Simulation summary

r²SCAN+U gives Cu3TaNbO8 (P1, #1) an asymptotic Curie temperature of -18 K. r²SCAN+U gives FeGaF6 (R-3) a highest spin moment in any atom-centred sphere of 4.12 μB. DFT-r2SCAN predicts that MgInRhO4 (P4122) has a calculated VBM–CBM gap of 1.30 eV. r²SCAN+rVV10 predicts that C13H17ClN4O (P-1, #2) has an electron density-of-states effective mass of 8.1 m_0, an effective density of states in the conduction band at 300 K of 5.8e+20 cm^-3, a ΔE to next CB of 0.04 eV, a hole DOS effective mass of 18 m_0, an effective density of states at the valence band edge at 300 K of 1.9e+21 cm^-3 and an energy separation between the two highest valence bands of 0.00 eV.